DFT results

Crystal; Symmetry; Case; Theory; Result
W6CoMn2Ni3 intermetallic; P4mm, No. 99; -; PBEsol; "reflectance at 589 nm 62.65 %; refractive index at 589 nm 3.535; extinction coefficient at 589 nm 4.158; refractive index at 193 nm 0.814; extinction coefficient at 193 nm 2.778"
TiAg5 intermetallic; P4/mmm, No. 123; -; PBEsol; "reflectance at 589 nm 65.17 %; refractive index at 589 nm 1.824; extinction coefficient at 589 nm 3.602; refractive index at 193 nm 0.992; extinction coefficient at 193 nm 1.646"
Hg2ZnSeTe2; P3m1, No. 156; 6 GPa; r2SCAN; "reflectance at 589 nm 32.44 %; refractive index at 589 nm 3.423; refractive index at 193 nm 1.704; extinction coefficient at 193 nm 2.295"
Nb8Ta3AlMo4; Pm-3m; -; PBEsol; "reflectance at 589 nm 61.49 %; refractive index at 193 nm 0.865; extinction coefficient at 193 nm 2.877"